According to DFT (r2SCAN), orthorhombic Sc3HfPt2 (Pmc2_1, No. 26) has a reflectance (450 nm) of 41 %, a reflectance (550 nm) of 49 %, a reflectance (633 nm) of 50 % and a reflectance (650 nm) of 50 %.

At the DFT (r2SCAN) level, tetragonal Ca2Sc2Sn2O (I4/mmm, No. 139) shows an interband ε2 (3 eV) of 12 and an interband ε2 (5 eV) of 6.1.

At the DFT (r2SCAN) level, ZrV2B2 (I4/mmm) shows a states at the Fermi level per eV per atom of its element (Zr 4d) of 0.28, a states at the Fermi level per eV per atom of its element (V 3d) of 0.72 and a states at the Fermi level per eV per atom of its element (B 2p) of 0.14.

At the DFT (r2SCAN) level, YTeF (P4/nmm) shows a formation energy of -2.84 eV per atom.

At the r²SCAN+U level, rhombohedral Mn3Sn2V(PO4)6 (R3, No. 146) shows a nearest neighbours (P–O) of 1.50 Å, a nearest neighbours (Mn–O) of 1.82 Å, a nearest neighbours (V–O) of 1.83 Å and a nearest neighbours (Sn–O) of 2.08 Å.

According to DFT (r2SCAN), AgCuPuS3 (P-1) has a formation energy of -0.99 eV per atom.

At the DFT (r2SCAN) level, CaY2CuAu2In3 (Amm2) shows an electrons per atom (filled shells, Y 4d) of 2.1, a band centre from the Fermi level (filled shells, Y 4d) of -2.42 eV, an electrons per atom (filled shells, Cu 3d) of 9.7, a band centre from the Fermi level (filled shells, Cu 3d) of -3.33 eV, an electrons per atom (filled shells, Au 5d) of 9.6 and a band centre from the Fermi level (filled shells, Au 5d) of -5.05 eV.

According to r²SCAN + spin-orbit coupling, monoclinic Li3TlRh2O6 (C2/m, No. 12) has a valence spin splitting of 0.00 meV, a valence spin splitting coefficient α of 0.00 eV Å, a conduction spin splitting of 0.00 meV and a conduction spin splitting coefficient α of 0.00 eV Å.

According to DFT (r2SCAN), rhombohedral Y4Cu2AgAl (R-3m, No. 166) has a mean Bader basin volume (Y) of 17.2 Å³, a mean Bader basin volume (Cu) of 25.5 Å³, a mean Bader basin volume (Ag) of 30.6 Å³ and a mean Bader basin volume (Al) of 29.2 Å³.

According to r²SCAN shifted to the HSE06 gap, rhombohedral Gd6TeO12 (R-3, No. 148) has a refractive index at long wavelengths of 1.97, an electronic permittivity of 3.89, a refractive index at 589 nm of 2.00, a birefringence at long wavelengths of 0.020, a birefringence at 589 nm of 0.020 and a Abbe number of 43.

According to DFT (r2SCAN), tetragonal BiGaRuO6 (P4_2nm, No. 102) has a mean spins with what they induce (Ru) of 2 μB.

At the DFT (r2SCAN) level, rhombohedral CaTi4Se8 (R-3m, No. 166) shows a nearest neighbours (Ti–Se) of 2.56 Å and a nearest neighbours (Ca–Se) of 2.89 Å.